Compound & Symmetry & Case & Functional & Remark & Result \\
\hline
BaCaSn & Pnma & - & r²SCAN's bands fitted to HSE06's (with spin-orbit coupling) & - & electronic band gap used (HSE06 hybrid functional, spin-orbit effects included) 0.57 eV \\
Ga1 P1 S1 Zn1 & R3m & - & r²SCANh & - & atomic volume 19.9 Å³/atom \\
ordered In₀.₅Al₀.₅Sb & P-4m2 & - & r2SCAN & - & enthalpy of formation -0.25 eV atom⁻¹ \\
Ge1 Ir1 Y2 & Amm2 & - & r2SCAN & - & magnetic moment 0.00 Bohr magnetons per atom \\
Ag2 Ge1 Te4 Zn1 & I-4 & - & r2SCAN & - & density 5.88 g/cm3; E_hull (compound itself excluded from the hull) -11 meV per atom; cohesion energy 2.74 eV atom⁻¹ \\
Al2 La2 Si3 & C2/m & - & r2SCAN & - & density 4.25 g/cm3; E_hull (compound itself excluded from the hull) 72 meV per atom; cohesion energy 4.72 eV atom⁻¹; electronic DOS g(EF) 0.48 per eV per atom \\
Ni2 P2 Y1 Zr1 & P-3m1 & - & r2SCAN & - & bulk modulus 157 GPa \\
Fe1 Mn1 O6 Y2 & P2₁/c & - & Boltzmann equation in r²SCAN+U & - & coherence fraction κC/κL at room temperature (r2SCAN+U, BTE) 15.00 %; mean fractional linewidth ⟨Γ/ω⟩ at room temperature from the r2SCAN+U phonon Boltzmann equation 2.90 % \\
Al3 Hf2 Ni1 & R-3m & - & r²SCAN, with independent particles & - & extinction coefficient k of the film at 365 nm 2.46; Re(ñ) of the film at 365 nm 2.55 \\
Ag1 In1 Se4 Sn1 & I-4 & - & HSE06+D3 & - & enthalpy of formation -0.46 eV atom⁻¹ \\
(12-38) Co4 Ge1 Mn3 surface & R-3m & - & r2SCAN & - & surface energy γ 2.41 J/m2 \\
Cu1 In1 Mg1 Te3 & I-42d & temperature: 300 & Boltzmann equation in r²SCAN+rVV10 & - & r2SCAN BTE lattice thermal conductivity at room temperature, averaged over x, y and z 6.06 W/mK; lattice thermal conductivity along the least conductive direction at room temperature (BTE, r2SCAN) 4.92 W/mK; ratio of largest to smallest principal lattice thermal conductivity at room temperature from the phonon Boltzmann equation at the r²SCAN level 1.35; average frequency-normalised phonon broadening at room temperature from r2SCAN including dispersion interactions 1.4 %; wave-like tunneling fraction of the lattice thermal conductivity at room temperature from the Boltzmann transport equation with r2SCAN 4.04 % \\
ordered TiSb₀.₅P₀.₅ & P6₃/mmc & - & r2SCAN & - & second-highest principal plasma energy divided by the highest 1; flat-surface solar absorptance 48 %; T_vis (daylight, 200 nm thick film) 0.00 %; Q_LSP (−ε′/ε″) at 555 nm 0.00; reflectance at 555 nm 42 %; polarization-dependent reflectance difference (555 nm) 3 points \\
(112) ordered BeGe₀.₅Si₀.₅As₂ surface & I-4 & - & r2SCAN & may be polar & surface energy γ 1.14 J/m2 \\
La5Ni2Cu5 & C2/m & (310) surface, no spin & r2SCAN & - & E_vac − EF 3.04 eV \\
(101) Cu1 Ir1 La1 surface & Pnma & - & r2SCAN & - & E_vac − EF 2.76 eV \\